First-principles data

| crystal | symmetry | functional | result |
|---|---|---|---|
| K6Po2O | P-3m1 | r2SCAN+rVV10 | Bader volume averaged over K sites 23.7 Å^3; Bader volume averaged over Po sites 67.4 Å^3; Bader volume averaged over O sites 22.2 Å^3 |
| CsAc(CO3)2 | C2/c | r²SCAN | Bader volume averaged over Cs sites 35.3 Å^3; Bader volume averaged over Ac sites 22.2 Å^3; Bader volume averaged over C sites 3.3 Å^3; Bader volume averaged over O sites 17.1 Å^3 |
| tetragonal ScZrAu₂ intermetallic | P4/mmm, no. 123 | r²SCAN | Bader volume averaged over Sc sites 10.4 Å^3; Bader volume averaged over Zr sites 15.6 Å^3; Bader volume averaged over Au sites 26.2 Å^3 |
| TiAgAu2 | P4/mmm | r²SCAN | Bader volume averaged over Ti sites 10.4 Å^3; Bader volume averaged over Ag sites 16.5 Å^3; Bader volume averaged over Au sites 21.0 Å^3 |
| rhombohedral YHBrCl | R3m, no. 160 | r2SCAN+rVV10 | Bader volume averaged over Y sites 13.6 Å^3; Bader volume averaged over H sites 7.4 Å^3; Bader volume averaged over Br sites 33.0 Å^3; Bader volume averaged over Cl sites 29.2 Å^3 |
| monoclinic CaLa₈Ru₄ intermetallic | C2/m, no. 12 | r²SCAN | Bader volume averaged over Ca sites 37.8 Å^3; Bader volume averaged over La sites 31.8 Å^3; Bader volume averaged over Ru sites 32.0 Å^3 |
| orthorhombic ordered K₀.₂₅Na₀.₅Li₀.₂₅Br | Cmcm, no. 63 | r2SCAN+rVV10 | Bader volume averaged over K sites 22.1 Å^3; Bader volume averaged over Na sites 9.6 Å^3; Bader volume averaged over Li sites 3.6 Å^3; Bader volume averaged over Br sites 43.4 Å^3 |
| Ti8CrGe2 | Immm | r²SCAN | Bader volume averaged over Ti sites 13.2 Å^3; Bader volume averaged over Cr sites 21.0 Å^3; Bader volume averaged over Ge sites 25.0 Å^3 |
| tetragonal Mn₂ZnGa intermetallic | I4/mmm, no. 139 | r²SCAN | Bader volume averaged over Mn sites 12.8 Å^3; Bader volume averaged over Zn sites 14.4 Å^3; Bader volume averaged over Ga sites 16.2 Å^3 |
| Sr2Zn4GaAl3 | P-4m2 | r²SCAN | Bader volume averaged over Sr sites 19.1 Å^3; Bader volume averaged over Zn sites 23.3 Å^3; Bader volume averaged over Ga sites 22.0 Å^3; Bader volume averaged over Al sites 17.4 Å^3 |
| monoclinic K(NH₃)₂Cl | C2/c, no. 15 | r2SCAN+rVV10 | Bader volume averaged over K sites 20.0 Å^3; Bader volume averaged over N sites 17.9 Å^3; Bader volume averaged over H sites 3.7 Å^3; Bader volume averaged over Cl sites 34.4 Å^3 |
| Ti3NbZn2 | P4/mmm | r²SCAN | Bader volume averaged over Ti sites 12.5 Å^3; Bader volume averaged over Nb sites 21.7 Å^3; Bader volume averaged over Zn sites 19.2 Å^3 |
| orthorhombic La₅Co₂In intermetallic | Immm, no. 71 | r²SCAN | Bader volume averaged over La sites 27.3 Å^3; Bader volume averaged over Co sites 24.4 Å^3; Bader volume averaged over In sites 40.8 Å^3 |
| monoclinic gold tin antimonide (Au₅Sn₂Sb₂) | C2/m, no. 12 | r2SCAN+rVV10 | Bader volume averaged over Au sites 24.4 Å^3; Bader volume averaged over Sn sites 21.0 Å^3; Bader volume averaged over Sb sites 24.2 Å^3 |
| tetragonal Sr₂Pd₄AgBi₃ intermetallic | P4̄m2, no. 115 | r2SCAN+rVV10 | Bader volume averaged over Sr sites 20.2 Å^3; Bader volume averaged over Pd sites 23.3 Å^3; Bader volume averaged over Ag sites 22.0 Å^3; Bader volume averaged over Bi sites 28.2 Å^3 |
| monoclinic CuAu₂ intermetallic | C2/m, no. 12 | r²SCAN | Bader volume averaged over Cu sites 11.1 Å^3; Bader volume averaged over Au sites 17.8 Å^3 |
| tetragonal U(P₂S₆)₂ | I4₁/a, no. 88 | r2SCAN+rVV10 | Bader volume averaged over U sites 19.0 Å^3; Bader volume averaged over P sites 10.3 Å^3; Bader volume averaged over S sites 28.9 Å^3 |
| trigonal lead holmium indium bromide (PbHoInBr₆) | P3̄1c, no. 163 | r2SCAN+rVV10 | Bader volume averaged over Pb sites 25.4 Å^3; Bader volume averaged over Ho sites 15.6 Å^3; Bader volume averaged over In sites 31.7 Å^3; Bader volume averaged over Br sites 41.2 Å^3 |
| Sr6Ag5Au | Cmmm | r²SCAN | Bader volume averaged over Sr sites 21.1 Å^3; Bader volume averaged over Ag sites 36.9 Å^3; Bader volume averaged over Au sites 39.3 Å^3 |
| orthorhombic Ba₄Fe₃S₆F₄ | Pnma, no. 62 | r²SCAN | Bader volume averaged over Ba sites 24.2 Å^3; Bader volume averaged over Fe sites 11.9 Å^3; Bader volume averaged over S sites 28.3 Å^3; Bader volume averaged over F sites 14.7 Å^3 |
| cubic tantalum aluminum carbide (Ta₃Al₂C) | P4₁32, no. 213 | r²SCAN | Bader volume averaged over Ta sites 16.2 Å^3; Bader volume averaged over Al sites 14.1 Å^3; Bader volume averaged over C sites 11.2 Å^3 |
| orthorhombic SrLaON | Pmma, no. 51 | r²SCAN | Bader volume averaged over Sr sites 19.0 Å^3; Bader volume averaged over La sites 23.0 Å^3; Bader volume averaged over O sites 18.8 Å^3; Bader volume averaged over N sites 22.4 Å^3 |
| TaNbNi | Fddd | r²SCAN | Bader volume averaged over Ta sites 16.7 Å^3; Bader volume averaged over Nb sites 15.6 Å^3; Bader volume averaged over Ni sites 14.3 Å^3 |
| NaVSi2O6 | C2/c | r2SCAN+U | Bader volume averaged over Na sites 7.8 Å^3; Bader volume averaged over V sites 8.0 Å^3; Bader volume averaged over Si sites 2.8 Å^3; Bader volume averaged over O sites 14.3 Å^3 |
| trigonal ordered Cs₁.₅K₀.₅MoS₄ | P3̄m1, no. 164 | r2SCAN+rVV10 | Bader volume averaged over Cs sites 39.7 Å^3; Bader volume averaged over K sites 19.5 Å^3; Bader volume averaged over Mo sites 14.6 Å^3; Bader volume averaged over S sites 36.8 Å^3 |
| monoclinic C₂H₇I₃N₂O₂ | P2₁/c, no. 14 | r2SCAN+rVV10 | Bader volume averaged over C sites 6.7 Å^3; Bader volume averaged over H sites 3.7 Å^3; Bader volume averaged over O sites 17.1 Å^3; Bader volume averaged over N sites 14.8 Å^3; Bader volume averaged over I sites 48.4 Å^3 |
| Sr2Pd6BiP | Pmmn | r²SCAN | Bader volume averaged over Sr sites 19.1 Å^3; Bader volume averaged over Pd sites 22.0 Å^3; Bader volume averaged over Bi sites 28.2 Å^3; Bader volume averaged over P sites 15.2 Å^3 |
| rhombohedral AuGaSn₂ intermetallic | R3m, no. 160 | r²SCAN | Bader volume averaged over Au sites 25.6 Å^3; Bader volume averaged over Ga sites 21.8 Å^3; Bader volume averaged over Sn sites 24.2 Å^3 |
| tetragonal NbVAl₂ intermetallic | I4/mmm, no. 139 | r²SCAN | Bader volume averaged over Nb sites 19.1 Å^3; Bader volume averaged over V sites 13.0 Å^3; Bader volume averaged over Al sites 15.0 Å^3 |
| Ca3Ag2In4 | C2/m | r²SCAN | Bader volume averaged over Ca sites 15.2 Å^3; Bader volume averaged over Ag sites 29.5 Å^3; Bader volume averaged over In sites 31.3 Å^3 |
| FrCuMgSe2 | Cmme | r2SCAN+rVV10 | Bader volume averaged over Fr sites 40.9 Å^3; Bader volume averaged over Cu sites 19.6 Å^3; Bader volume averaged over Mg sites 6.5 Å^3; Bader volume averaged over Se sites 38.6 Å^3 |
| CaB2C | P42/mbc | r²SCAN | Bader volume averaged over Ca sites 12.0 Å^3; Bader volume averaged over B sites 8.1 Å^3; Bader volume averaged over C sites 15.9 Å^3 |